First-principles data

[HSE06-D3(BJ)//r2SCAN+rVV10] wurtzite CoO(0001) with 5.7 bridging OH per nm² (a model of cobalt's native oxide), reaction C2H5O* + H2O → EtOH + OH* at a full inhibitor layer of ethanol (bound by EtOH + OH* → C2H5O* + H2O; 5.7 per nm²), 1.40 nm² cell (remark: r2SCAN+rVV10 missed its lab check on layers' densities and losses; the reference surface relaxed to a lower form): E_TS relative to the separated reactants = -0.16 eV, energy of the adsorbed products relative to the separated reactants = -0.23 eV, reaction energy to the fully separated products, referenced to the separated reactants = 0.24 eV, reaction energy for desorption of the gaseous product = 0.47 eV